DFT results

With r²SCAN, we obtain for Cs2AgCl (space group P4/mmm) (remark: without LO-TO splitting) a highest optical phonon frequency at Γ of 104 cm-1.